First-principles data

r2SCAN+rVV10 run on tetragonal NbP(101) grown on hexagonal CaP(101̄0) (remark: this method failed a lab check: work of separation) finished: interfacial work of separation = 1.89 J/m2
r2SCAN with HSE06 band edges run on crystalline Ru₃Re deposited on a-Al₂O₃, with 2 interfacial O atoms per nm² (remark: a learned potential made the glass; doubtful) finished: p-type Schottky barrier height = 3.561 eV
r2SCAN with HSE06 band edges run on Nb₄N₅ deposited on InGaAs₂(001) (remark: this method failed its lab check) finished: n-type Schottky barrier height = 0.03 eV, p-type Schottky barrier height = 0.49 eV
r2SCAN+rVV10 run on orthorhombic BaPd(010) grown on tetragonal InGaSb₂(001) [zincblende (100)] (remark: this method failed a lab check: work of separation) finished: interfacial work of separation = 1.35 J/m2
r2SCAN+rVV10 with HSE06 band edges run on 4H SiC(112̄0) contacted by cubic LuMg(100) (remark: this method failed a lab check: a barrier's change between two metals on one substrate) finished: n-type Schottky barrier height = 1.77 eV, p-type Schottky barrier height = 1.37 eV
r2SCAN+rVV10 run on cubic YSb(100) grown on trigonal B₂O₃(011̄1) finished: shortest interfacial contact distance = 2.36 Å, potential step due to the interface dipole = 0.19 eV
r2SCAN+rVV10 run on P-3m1 TiTe2(0001) on C2/m As2Te3(001) (remark: this method failed a lab check: work of separation) finished: interfacial work of separation = 0.27 J/m2
r2SCAN run on ScZn₁₂ deposited on 4H-SiC(0001) finished: interfacial energy = 1.64 J/m2
r2SCAN with HSE06 band edges run on IrSn deposited on Ge(110) (remark: this method failed its lab check) finished: n-type Schottky barrier height = 0.72 eV, p-type Schottky barrier height = -0.07 eV
r2SCAN run on GaN with an a-La₀.₆B₀.₄O₁.₅ overlayer (remark: a learned potential made the glass) finished: ρ (insulator) = 5.107 g/cm^3, optical dielectric constant of the insulator = 3.511
r2SCAN with HSE06 band edges run on Zr5Si3 on Si(111), with segregated S (remark: this method failed its lab check) finished: n-type Schottky barrier height = 0.50 eV, p-type Schottky barrier height = 0.62 eV
r2SCAN run on AuGa₂ deposited on O-terminated diamond(111) finished: interfacial energy = -3.19 J/m2
r2SCAN run on crystalline Nb₃Mo deposited on a-HfO₂, with 7 interfacial O atoms per nm² (remark: a learned potential made the glass) finished: Φm of the separated electrode = 5.312 eV, work per unit area to separate the interface without relaxation = 3.647 J/m2
r2SCAN+rVV10 run on tetragonal ZnF₂(110) grown on tetragonal GeO₂(100) finished: interfacial work of separation = 1.28 J/m2, shortest interfacial contact distance = 1.83 Å, potential step due to the interface dipole = -0.12 eV
a dielectric-dependent hybrid with spin–orbit coupling run on β-(Al₀.₃₇₅Ga₀.₆₂₅)₂O₃/β-(Al₀.₂₅Ga₀.₇₅)₂O₃ heterojunction on a (010) β-Ga₂O₃ substrate (remark: this method failed a lab check: barrier for holes) finished: VBM of β-(Al0.375Ga0.625)2O3 relative to β-(Al0.25Ga0.75)2O3 = -0.062 eV
r2SCAN+rVV10 run on cubic SrTl(110) grown on cubic NbO(100) finished: interfacial work of separation = 1.80 J/m2, shortest interfacial contact distance = 2.92 Å, work function of SrTl minus that of NbO = -0.24 eV